With PBEsol, we obtain for Nb 2-mer on clean Si(100) reconstructed p(2×2) with buckled dimers (minimum-energy configuration found, non-reacted with the surface) (remark: the same calculation in r2SCAN+rVV10 missed its lab check; may include a change of the surface itself; rests on an intact structure that is metastable against reacting with the surface; the program warned about an electronic state) a mean adsorption energy per atom relative to free atoms (positive = exothermic) of 6.52 eV.